DFT results

## LaCo2GeSi in No. 107
r2SCAN+rVV10 results
density of states within about 0.2 eV of the Fermi level: 0.642 states/eV per atom

## NbTiMo2 in No. 44, constrained to the NbWMo2 lattice
HSE12s results
density of states within about 0.2 eV of the Fermi level: 0.706 states/eV per atom
mean Fermi velocity: 4.665 10⁵ m/s

## chalcopyrite CdSnAs2 in I-42d, -0.8% biaxial strain in the (110) plane
HSE06 results
calculated band gap: 0.32 eV
observed: unstrained CdSnAs2 (chalcopyrite, I-42d): band gap 0.26 eV (298 K)

## Rb2Na2HfS4 in No. 21
r2SCAN results
formation energy: -1.54 eV/atom

## Ag3Pt4Zn in No. 139
PET-OMAD-S (machine-learned potential) results
lowest optical phonon at the zone centre (negative if imaginary): 66.18 cm⁻¹

## MoAs2 in No. 12, pressurized to 5 GPa
LDA results
density of states within about 0.2 eV of the Fermi level: 0.346 states/eV per atom

## FeCoGa2 in No. 12
r2SCAN results
remark: doubtful
net magnetic moment: 0.21 μB/atom

## Cd3PbSTe3 in P3m1
LDA results
formation energy: -0.32 eV/atom

## Hg2Al in No. 11, constrained to the Ag2Al lattice
PBEsol results
density of states within about 0.2 eV of the Fermi level: 0.334 states/eV per atom

## Mn2SnS4 in Cmmm, +1.5% shear strain between [010] and [100]
HSE06 results
mean distance to the nearest neighbour: 2.564 Å
shortest distance from Sn to its first shell of neighbours: 2.537 Å
longest distance from Sn to its first shell of neighbours: 2.556 Å

## Pt2SnSiS2 in No. 4
AM05 results
calculated band gap: 0.66 eV

## chalcopyrite ZnGeSb2 in I-42d, -1.5% biaxial strain in the (001) plane
PET-OMAD-S (machine-learned potential) results
energy relative to the unstrained cell: 2.691 meV/atom
mean in-plane stress, positive in tension: -1.051 GPa

## Ti3S5Se in No. 146
r2SCAN+D3(BJ)-ATM+SOC results
density of states within about 0.2 eV of the Fermi level: 0.083 states/eV per atom

## LaSb2O4I in No. 123
MACE-MPA-0 (machine-learned potential) results
volume: 18.8 Å³/atom

## Pb4SiGe3 in No. 156
MS-B86bl results
remark: doubtful: it includes the strain energy of another functional's geometry
formation energy: 0.31 eV/atom

## Ti3Cu3SiGe2 in No. 189, constrained to the Sc3Cu3SiGe2 lattice
PBEsol results
remark: doubtful
phonon-limited resistivity at 300 K: 203.1 μΩ cm